{"formula": "AlPSe4", "sg": "P-42c", "case": "holes", "xc": "HSE06 + SOC", "max. power factor/τ (T = 300 K) [×10¹⁰ W/(m K² s)]": 4.7, "max. power factor/τ (T = 600 K) [×10¹⁰ W/(m K² s)]": 10, "max. power factor/τ (T = 900 K) [×10¹⁰ W/(m K² s)]": 16}
{"formula": "NiIrO4", "sg": "Cmmm", "xc": "r2SCAN+U", "abs(CQ) for Ir [MHz]": 572, "maximum iridium nuclear quadrupole resonance (NQR) frequency [MHz]": 325}